optB88-vdW gives Nb3Ge2 (P4/mbm, No. 127) an average DOS within approximately ±0.2 eV of the Fermi level of 0.626 states/eV per atom.
r2SCAN meta-GGA predicts that a sheet of TaSnPtS6 (Cm) (2 layers) has an average DOS within approximately ±0.2 eV of the Fermi level of 0.398 states/eV per atom.